DFT results

rev-vdW-DF2 predicts that the band of the Si-O stretch of OH bonded to Si (2 modes per cell) at the reacting site before the step Mg-O-H* + Hf(NMe2)4 → Mg-O-Hf(NMe2)3* + HNMe2 (earlier: MgCp2 binds at O-H and loses Cp as CpH, then H2O replaces the grafted group's Cp with OH, releasing CpH) on α-cristobalite SiO2(101) with 4.9 single silanols per nm² (1.6 nm² cell) (remark: not checked against measurements; other bonds also changed, which the equation doesn't show) has an I$_{IR}$ per cell (E ⊥ surface) of 150 km/mol.